DFT (r2SCAN) predicts that a (110)-oriented surface of CrCo5Al4 (P4/mmm, No. 123) (6.0 Å thick) (remark: doubtful) has a work function of 4.87 eV. hybrid DFT (HSE06) predicts that the (001) surface of Au6Ag5Ge (Immm) (18.3 Å film) has a work function of 4.44 eV. DFT (LDA) gives a (100) surface slab of Zr2Nb (slab thickness of about 8 Å) a work function of 3.59 eV. DFT (r2SCAN) gives a (11-20)-oriented surface of Hf4GaGeC2 (P-6m2, No. 187) (8.2 Å thick) a work function of 3.39 eV. DFT (PBEsol) predicts that a (11-20)-oriented surface of MgYPt4Al2 (R-3m, No. 166) (10.7 Å thick) has a work function of 4.39 eV. hybrid DFT (HSE06) predicts that a (110)-oriented surface of V2FeGa (Ama2, No. 40) (9.3 Å thick) has a work function of 4.34 eV. DFT (PBEsol) gives a (11-20)-oriented surface of SrRu2O6 (P-31m, No. 162) (10.5 Å thick) a work function of 5.05 eV. DFT (r2SCAN) gives a (010)-oriented surface of AgGa4Al3 (C2/m, No. 12) (5.8 Å thick) (remark: doubtful: the cells may differ in a second way, such as a distortion that only some of them made, so their differences needn't come from the stated change) a work function of 4.33 eV. hybrid DFT (HSE06) predicts that the (100) surface of RhAl8 (I4/mmm) (4.2 Å film) (remark: doubtful) has a work function of 4.30 eV. DFT (LDA) predicts that the (001) surface of CaSn2Bi2 (Cmcm) (9.2 Å film) has a work function of 3.98 eV. MS0 gives the (010) surface of NbW2Mo (Immm) (6.7 Å film) a work function of 4.71 eV. hybrid DFT (HSE06) gives a (110)-oriented surface of RhPt4Al5 (P4/m, No. 83) (4.8 Å thick) a work function of 4.61 eV. DFT (PBEsol) gives Sb-site Zn (Zn(Sb)) in a sheet of SbBO3 (1 out of 6) (remark: doubtful) a work function of 5.87 eV. DFT (PBEsol) predicts that a (10-10)-oriented surface of Ru3Co (P6_3/mmc, No. 194) (4.6 Å thick) has a work function of 5.00 eV. DFT (PBEsol) gives a (110)-oriented surface of LiScPdGe (F-43m, No. 216) (6.6 Å thick) a work function of 3.10 eV. GAM gives the (101) surface of Mg4ScZn5 (P4/mmm) (12.8 Å film) a work function of 3.75 eV. hybrid DFT (HSE06) gives a (110) surface slab of Ba5Mg4Ga (slab thickness ca. 9 Å, Miller indices {110} referred to the underlying cubic lattice) a work function of 2.54 eV. HISS gives a (110)-oriented surface of ScTi2Ru3 (P4/mmm, No. 123) (8.7 Å thick) a work function of 4.35 eV. HISS predicts that a (100)-oriented surface of Ti4Fe (I4/m, No. 87) (7.1 Å thick) has a work function of 3.53 eV. DFT (r2SCAN) predicts that a (110)-oriented surface of SrCa5Mg4 (P4/mmm, No. 123) (5.6 Å thick) has a work function of 2.82 eV. DFT (LDA) predicts that a (10-10)-oriented surface of Mg4Rh2Ag3 (P-3m1, No. 164) (3.8 Å thick) (remark: doubtful) has a work function of 3.33 eV. HISS gives a (0001)-oriented surface of Ca2Pd6Si (R-3m, No. 166) (20.2 Å thick) a work function of 4.39 eV. DFT (r2SCAN) gives a (100)-oriented surface of Ir2CoNi (I-4m2, No. 119) (5.4 Å thick) (remark: doubtful) a work function of 5.16 eV. BEEF-vdW predicts that a (100)-oriented surface of CaZnPtGe2 (I-4m2, No. 119) (6.2 Å thick) has a work function of 4.14 eV. r2SCAN+D4 gives a (100)-oriented surface of Cd2SeTe (P4/nmm, No. 129) (6.2 Å thick) a work function of 4.91 eV. DFT (PBEsol) gives a (010)-oriented surface of AuSn4Sb (C2/c, No. 15) (8.7 Å thick) a work function of 4.60 eV. DFT (r2SCAN) predicts that the (001) surface of Mg2Y6C (C2/m) (22.7 Å film) has a work function of 3.73 eV. DFT (PBEsol) predicts that a (001)-oriented surface of RbCuTe3 (C2/c, No. 15) (7.7 Å thick) (remark: doubtful) has a work function of 4.77 eV. rMS-RPBEl predicts that a (100) surface slab of LaIrAl3 (t ≈ 9 Å, outermost Al atoms replaced with Ge) has a work function of 3.85 eV. mBEEF predicts that the (100) surface of ZrAu3 (Pmmn) (12.0 Å film) has a work function of 4.77 eV. r2SCAN+D3(BJ) predicts that a free-standing 2D crystal of Pd2Te2SeS (P3m1, No. 156) (number of layers: 2) (remark: doubtful) has a work function of 6.14 eV. DFT (PBEsol) gives the (11-20) surface of Ti3Cu4Al2 (P-3m1) (6.4 Å film) a work function of 4.40 eV.